At the PET-MAD-S 1.6 (machine-learned potential) level, V8Hg (I4/mmm) shows a lowest zone-center optical phonon frequency (negative if imaginary) of 92.76 cm⁻¹.
According to GGA-PBEsol, In3Sc2N5 (C2/m) has a mean atomic volume of 12.0 A^3/atom.